{"formula": "system of composition In2AsP", "xc": "HSE with spin-orbit coupling, exact exchange interpolated by composition", "lower of the Γ–X and Γ–L valley separations [eV]": 0.982}
{"formula": "GaIn3As3P at −1% strain", "xc": "HSE with spin-orbit coupling, exact exchange interpolated by composition", "lower of the Γ–X and Γ–L valley separations [eV]": 0.483}
{"formula": "Ga3InAs4 under +1% strain", "xc": "HSE with spin-orbit coupling, exact exchange interpolated by composition", "lower of the Γ–X and Γ–L valley separations [eV]": 0.576}
{"formula": "AlIn3Sb4 at +1.6% strain", "xc": "HSE with spin-orbit coupling, exact exchange interpolated by composition", "lower of the Γ–X and Γ–L valley separations [eV]": 0.411}